DFT results

Crystal	Symmetry	Functional	Largest lasting moment of a d shell in the paramagnet [μB]	Largest instantaneous moment of a d shell [μB]
BaSrMn₄O₈	P3̄1m, trigonal	PBEsol+DMFT	3.786	3.938